When a free-standing (101) film of 8 cation layers cut from tetragonal (P42/nmc) ZrO2 (indexed on a 3.6 × 3.6 × 5.2 Å cell, bare) is calculated with r2SCAN+rVV10 (remark: this method missed its lab check), the surface relaxation of the metal-layer spacing d_1,2 compared with the bulk crystal (first layer outermost, mean of both surfaces) is -1.8 %, the surface relaxation of the metal-layer spacing d_2,3 compared with the bulk crystal (first layer outermost, mean of both surfaces) is -0.2 %, the surface relaxation of the metal-layer spacing d_3,4 compared with the bulk crystal (first layer outermost, mean of both surfaces) is -0.2 % and the surface relaxation of the metal-layer spacing d_4,5 compared with the bulk crystal (first layer outermost, mean of both surfaces) is -0.1 %.